With r2SCAN+rVV10, we obtain for amorphous SiO2–GeO2–WO3–TiO2 (40 mol% SiO2, 28 mol% GeO2, 24 mol% WO3, 8 mol% TiO2) (remark: a learned potential made the glass) a material density of 3.622 g/cm3, a modulus of elasticity in tension of 44.790 GPa, an avg. CN of cations of 4.380, a mean nearest-neighbour bond distance of 1.746 angstrom and a formation energy of -2.416 eV per atom.
With r2SCAN+rVV10, we obtain for amorphous Ta44Al36Hf13Si7 oxide (remark: a learned potential made the glass; this method failed its lab check; its conductivities tend to be low) a kAF (T = 100 K) of 0.351 W m⁻¹ K⁻¹, a kAF (T = 150 K) of 0.486 W m⁻¹ K⁻¹, a kAF (T = 200 K) of 0.585 W m⁻¹ K⁻¹, a kAF (T = 250 K) of 0.660 W m⁻¹ K⁻¹, a kAF (T = 400 K) of 0.790 W m⁻¹ K⁻¹ and a kAF (T = 500 K) of 0.834 W m⁻¹ K⁻¹.